| formula | symmetry | system | functional | remark | zirconium-91 principal hyperfine coupling (smallest in magnitude) [MHz] | intermediate-magnitude principal value of the ⁹¹Zr hyperfine tensor [MHz] | A(⁹¹Zr) principal value (largest in magnitude) [MHz] |
|---|---|---|---|---|---|---|---|
| monoclinic ZrO2 | P2_1/c, no. 14 | niobium–lanthanum defect pair (Nb_Zr–La_Zr), charge +1, spin 1/2, about C1 symmetry, nucleus: Zr with 7 O at 2.03 to 2.32 Å, 2.23 Å from the atom with the most spin | HSE06 | a lower, rearranged state exists; the isotropic part is numerically unsure by about 3 MHz; the isotropic part lacks core polarization | -1.44 | -1.49 | -11.4 |
| ordered Hf0.5Zr0.5O2 | Pc, no. 7 | oxygen–tungsten defect pair (O_i–W_Hf), polar orthorhombic phase, Hf and Zr in alternate (001) planes, charge +1, spin 1/2, about C1 symmetry, nucleus: Zr with 8 O at 2.13 to 2.46 Å, 4.4 Å from the atom with the most spin | HSE06 | hardly checked against measurements for such a metal; this charge is never the stable one; the isotropic part is numerically unsure by about 3 MHz; the isotropic part lacks core polarization | 3.66 | 3.73 | -3.93 |